Calculated properties

Within DFT (r2SCAN), Pd3FeLa2As4 [#115] is found to have a shortest Pd–As bond length of 2.51 angstrom, a shortest Fe–As bond length of 2.55 angstrom and a shortest La–As bond length of 3.29 angstrom.
Within DFT (r2SCAN), InAu4Sc5 [#123] is found to have an elastic stiffness C11 of 140 GPa, an elastic stiffness C12 of 83.2 GPa, an elastic stiffness C13 of 89.1 GPa, an elastic stiffness C33 of 126 GPa, an elastic stiffness C44 of 56.0 GPa and an elastic stiffness C66 of 54.2 GPa.
MgLaON [#29] was studied in r2SCAN + SOC, where its hole-band spin splitting equals 0.00 meV, its conduction-band spin splitting Δc equals 0.00 meV and its spin-splitting coefficient αCB equals 0.10 eV Å.
Within DFT (r2SCAN), Al2MnSc8 [#71] is found to have a number of 3d electrons per scandium atom in filled states of 1.9, an occupied Sc 3d band center relative to the Fermi level of -1.21 eV, a number of 3d electrons per manganese atom in filled states of 5.7, an occupied Mn 3d band center relative to the Fermi level of -2.68 eV, a number of 3p electrons per aluminum atom in filled states of 2.9 and an occupied Al 3p band center relative to the Fermi level of -1.85 eV.
RhNd2Si3 [#191] was studied in DFT (r2SCAN), where its mean Nd Bader volume equals 19.7 Å³, its mean Rh Bader volume equals 23.6 Å³ and its mean Si Bader volume equals 20.3 Å³.
Ag2ZnGeS4 [Pmn21] was studied in DFT (r2SCAN), where its number of 4p electrons per germanium atom in filled states equals 2.2, its number of 3p electrons per sulfur atom in filled states equals 4.9 and its DOS-weighted average of E − E_VBM over occupied S 3p states equals -3.27 eV.
Tl4OBr2 [#11] was studied in r2SCAN+rVV10, where its number of 4p electrons per bromine atom in filled states equals 5.3 and its DOS-weighted average of E − E_VBM over occupied Br 4p states equals -1.91 eV.
Within DFT (r2SCAN), BaAu5Ga3 [Cmcm] is found to have a mean atoms-in-molecules (AIM) charge on Ba of 1.38 e, a mean atoms-in-molecules (AIM) charge on Au of -0.62 e and a mean atoms-in-molecules (AIM) charge on Ga of 0.57 e.
Within DFT (r2SCAN), Ti2GeC [#166] is found to have a Re εr at 633 nm wavelength of 5.6 and an optical dielectric constant (imaginary part, 633 nm) of 18.
Within DFT (r2SCAN), In7Ag4Ba3 [#12] is found to have a mean atoms-in-molecules (AIM) charge on Ba of 1.21 e, a mean atoms-in-molecules (AIM) charge on Ag of -0.63 e and a mean atoms-in-molecules (AIM) charge on In of -0.16 e.
Within DFT (r2SCAN), V5Ti5Si6 [#38] is found to have a number of 3d electrons per titanium atom in filled states of 3.0, an occupied Ti 3d band center relative to the Fermi level of -1.79 eV, a number of 3d electrons per vanadium atom in filled states of 4.1, an occupied V 3d band center relative to the Fermi level of -1.90 eV, a number of 3p electrons per silicon atom in filled states of 3.1 and an occupied Si 3p band center relative to the Fermi level of -3.48 eV.
Within DFT (r2SCAN), CaNiZn [Imma] is found to have a shortest Ni–Zn bond length of 2.61 angstrom and a shortest Ca–Ni bond length of 2.96 angstrom.
Within DFT (r2SCAN), OsBaCs2O6 [#225] is found to have a shortest Os–O bond length of 1.85 angstrom, a shortest Ba–O bond length of 2.65 angstrom and a shortest Cs–O bond length of 3.21 angstrom.
MgCu2In2 [Pmmn] was studied in DFT (r2SCAN), where its wavelength of the dip in R(λ) equals 580 nm and its dip reflectivity R_dip equals 59 %.
Within DFT (r2SCAN), OsLaNaO6 [#149] is found to have a VB1–VB2 splitting of 0.03 eV.
Within DFT (r2SCAN), PtVGe [#11] is found to have a density of states at the Fermi level of 0.38 per eV per atom.
Within DFT (r2SCAN), Sc2NiAu3 [P4mm] is found to have a mean Sc Bader volume of 10.2 Å³, a mean Ni Bader volume of 15.9 Å³ and a mean Au Bader volume of 22.4 Å³.
PtRh3V4 [#51] was studied in DFT (r2SCAN), where its total DOS at the Fermi energy calculated with SOC equals 0.92 per eV per atom and its cohesion energy calculated with SO coupling equals 5.39 eV atom⁻¹.
Within DFT (r2SCAN), Ga4Cu2Hf3 [#12] is found to have a calculated band gap of 0.0 eV.
Ga3Mn4Cr2N3 [#15] was studied in DFT (r2SCAN), where its orbital-resolved DOS at EF for Cr 3d (eV⁻¹ per Cr atom) equals 0.36, its orbital-resolved DOS at EF for Mn 3d (eV⁻¹ per Mn atom) equals 0.34, its orbital-resolved DOS at EF for Ga 4s (eV⁻¹ per Ga atom) equals 0.076, its orbital-resolved DOS at EF for Ga 4p (eV⁻¹ per Ga atom) equals 0.18 and its orbital-resolved DOS at EF for N 2p (eV⁻¹ per N atom) equals 0.13.
Within DFT (r2SCAN), Al4TaHf [#216] is found to have a total DOS at the Fermi energy calculated with SOC of 0.37 per eV per atom and a cohesion energy calculated with SO coupling of 5.03 eV atom⁻¹.
Within DFT (r2SCAN), V2SrO6 [#21] is found to have a number of 3d electrons per vanadium atom in filled states of 2.9, a DOS-weighted average of E − E_VBM over occupied V 3d states of -2.90 eV, a number of 2p electrons per oxygen atom in filled states of 4.8 and a DOS-weighted average of E − E_VBM over occupied O 2p states of -1.87 eV.
Cs2FeVS4 [Fddd] was studied in hybrid DFT (HSE06), where its calculated Eg^dir equals 2.13 eV.
Within DFT (r2SCAN), Lu3Mn3Ga2Si [P-62m] is found to have a 400–700 nm absorption cross section per volume of a sphere in water in the small-particle limit of 18 μm²/μm³ and a 700–1350 nm absorption cross section per volume of a sphere in water in the small-particle limit of 4.6 μm²/μm³.